DFT results

* Ba3As2Sb in P-62m, -2.4% isotropic strain within the (10-10) plane: GGA-PBEsol mean atomic volume 36.5 Å3/atom
* CdI2-type hafnium ditelluride, shear strain of +1.5% between the [1-100] and [11-20] directions: DFT-LDA mean density of states in a window of roughly ±0.2 eV centred on EF 0.303 states/eV per atom, Fermi-surface average of vF 5.579 10⁵ m/s, ΔE vs. the undeformed cell 0.709 meV/atom, shearing stress (τ) 0.548 GPa
* monoclinic yttrium oxide in C2/m: DFT-LDA reciprocal of the direction-averaged inverse hole effective mass 1.272 m_0
* Sc4Au3Cu in P4/mmm: GGA-PBEsol mean atomic volume 18.4 Å3/atom